Q: What does r2SCAN give for CrFe₃Ru₄ [Pmm2] (spin polarization neglected)?
A: The formation enthalpy is 0.31 eV per atom.

Task: estimate the r2SCAN+rVV10 result for AgCu₂AsO₄ [P4̄2₁c].
Answer: net spin moment 0.00 μB per atom

Q: What does r2SCAN+rVV10 give for SnOS [P21/c]?
A: The calculated minimum direct energy gap is 1.63 eV.

Q: What does r2SCAN give for the (114̄) Cs₄(CN)I₃ surface [Cm]?
A: The E_surf is 0.14 J/m².

Q: What does r2SCAN give for orthorhombic Gd₂Si₂O₇ [Pnma]?
A: The G is 61 GPa and the Young's modulus is 156 GPa.

Task: estimate the r2SCAN result for CaFeC₂ [Amm2].
Answer: highest magnetic moment on any atom 2.30 μB, volume magnetization μ0M 0.00 T and magnetic energy difference ΔE = E_other − EFM (lowest-energy other order) -15 meV per magnetic atom

Task: estimate the optB86b-vdW result for As2TeS2 [Cm].
Answer: average volume per atom 26.1 A^3/atom

Task: estimate the r2SCAN result for Ti₈ReFe₇ [Pm3̄m].
Answer: average volume per atom 13.0 A^3/atom

Q: What does r2SCAN give for Rb2Ba2OTe2 [I4/mmm]?
A: The average volume per atom is 38.1 A^3/atom.

Task: estimate the r2SCAN+U result for SrMn(CO₃)₂ [P1̄].
Answer: average volume per atom 12.0 A^3/atom

Q: What does r2SCAN give for Ba₂SrSc₂O₆ [I4/mmm]?
A: The net spin moment is 0.00 μB per atom.

Task: estimate the r2SCAN result for GdB2C [R-3m].
Answer: mass density 6.85 g/cm3, ΔE vs. competing phases 24 meV per atom, cohesive energy per atom 6.53 eV per atom and Fermi-level density of states 0.23 per eV per atom

Task: estimate the r2SCAN result for Ni₂C [P3̄m1].
Answer: formation enthalpy 0.04 eV per atom

Task: estimate the r2SCAN+rVV10 result for B₅AsN₄ [P2₁/c].
Answer: net spin moment 0.00 μB per atom

Q: What does r2SCAN+rVV10 give for HfWO5 [P-1]?
A: The average volume per atom is 12.1 A^3/atom.

Q: What does G0W0 with spin-orbit coupling give for Li₄Y₃BiF₁₆ [P4̄]?
A: The calculated band gap Eg is 8.35 eV.